| crystal | symmetry | system | functional | remark | result |
|---|---|---|---|---|---|
| FeW7B4 | C2/m | close pair | HSE06 | - | density of states N(E) averaged over approximately E_F ± 0.4 eV 0.344 states/eV per atom; spin polarization around the Fermi energy -8.53 %; net spin magnetic moment per cell 5.219 Bohr magnetons; largest atomic spin magnetic moment 3.052 Bohr magnetons |
| TlGaO2 | Ima2 | (010) surface, 8.0 Å film | LDA | - | ionisation energy 4.79 eV |
| Ti2Pt9Zn | P4/mmm | neutral Ti vacancy, 24-atom cell | r2SCAN | - | average outward displacement of the defect's nearest neighbors -0.012 Å; largest displacement magnitude among host-lattice atoms 0.119 Å |
| CdNa2O4Ti(100) slab | I-4 | 12.7 Å film | N12-SX | - | calculated lowest direct band-gap energy E_dir 3.979 eV |
| Se5TeY5 | P-1 | neutral vacancy on the yttrium sublattice (V_Y) (site 2 of 3), 33-atom cell | MGGAC | - | density of states N(E) averaged over approximately E_F ± 0.4 eV 0.294 states/eV per atom |
| AgIn2SbTe2 | I-4m2 | - | LDA | - | calculated electronic band gap 0.00 eV |
| BiSb3Se4Te2 | Cm | nanosheet, 3 layers | rVV10 | - | cleaving energy 0.43 J/m^2 |
| CdHgSe5Zn3 | Imm2 | - | PBEsol | - | ΔE_f -0.53 eV per atom |
| MgRhZr(001) slab | Pnma | 4.1 Å film | HSE06 | doubtful: it includes the strain energy of another functional's geometry | surface formation energy 1.86 J/m^2 |
| CaIr3Ti2 | P4/mmm | neutral iridium self-interstitial (Ir_i), 54-atom cell, from the pure elements | PET-OMat-S (machine-learned potential) | - | E_form 3.06 eV |
| CuInPt2(100) slab | I4/mmm | 6.0 Å film | r²SCAN+SOC | - | density of states N(E) averaged over approximately E_F ± 0.2 eV 0.376 states/eV per atom |
| Cu2GeS2Se(010) slab | Imm2 | 5.6 Å film | GAM | - | ionisation energy 4.91 eV |